With vdW-DF, we obtain for Al2CoCu2Ru (space group Fmm2) a calculated bandgap energy of 0.00 eV.

With MACE-MPA-0 (machine-learned potential), we obtain for La2VAlO6 (space group P4/mmm) a bulk modulus B of 184 GPa.

Calculations on RuTi15 (space group Pm-3m) with PBEsol+DMFT yield a calculated bandgap energy of 0.00 eV.

With PET-OMat-S (machine-learned potential), we obtain for AcLaSeTe3Tl2 (space group C2/m) ((001) plane strained biaxially by +0.5%) an average volume per atom of 38.8 Å3/atom.

Calculations on S7TeTi3W (space group Pm) with rev-vdW-DF2 yield a DOS near E_F (about ±0.4 eV) of 0.584 states/eV per atom.

With DD-RSH-CAM, we obtain for BiFS (space group P63mc) a calculated bandgap energy of 2.58 eV.

Calculations on AlBi2O6Ru (space group R-3) ((0001) plane strained biaxially by +0.5%) with DFT-PBEsol yield a net spin moment of 0.10 Bohr magnetons per atom.

Calculations on Co2Np (space group R-3m) with SCAN+rVV10 (remark: doubtful) yield a DOS near E_F (about ±0.4 eV) of 1.904 states/eV per atom, a spin polarisation of the electronic states near the Fermi level of 0.62 % and a maximum site-projected spin moment of 2.362 μB. Measurements on Co2Np (cubic Laves phase (MgCu2 type), Fd-3m) find an ordered moment of 0.5 μB (for Np, neutron diffraction or Mössbauer).

With MACE-MPA-0 (machine-learned potential), we obtain for Bi4La5Sb (space group I4/m) (remark: without LO-TO splitting) a highest phonon wavenumber at q = 0 (without LO–TO splitting) of 115 cm-1.

With DFT-r2SCAN, we obtain for CuRu5W2 (space group Amm2) a mass density of 14.07 g/cm³, an average nearest-neighbor distance of 2.655 angstrom, a unit-cell edge length a of 4.321 angstrom, a b-axis length of 5.469 angstrom, a cell parameter along the c axis of 9.353 angstrom and an average nearest-neighbor distance at the 12-coordinate Cu site of 2.685 angstrom.

Calculations on B4CrTi3 (space group R-3m) with SCAN+rVV10 yield a DOS near E_F (about ±0.2 eV) of 0.383 states/eV per atom.

With DFT-HSE06, we obtain for CsH2O4P (space group Fdd2) an E_form of -1.96 eV/atom. Measurements on CsH2O4P (P21/m) find a formation enthalpy of -374 kcal/mol (298 K).

With r2SCAN+D4, we obtain for C7H6N4S3 (space group P-1) (remark: doubtful: it includes the strain energy of another functional's geometry) an E_form of 0.06 eV/atom.

Calculations on Ca3Al3Sn2VO14 (space group P321) with DFT-HSE06 yield an E_form of -2.57 eV/atom.

With TASK, we obtain for a free-standing 2D crystal of Cl2Mg (-0.5% in-plane biaxial strain) a hole effective mass (harmonic mean over directions) of 1.071 mₑ.

Calculations on In5MnPt6 (space group Immm) with optB88-vdW (remark: doubtful: it includes the strain energy of another functional's geometry) yield an E_form of -0.32 eV/atom.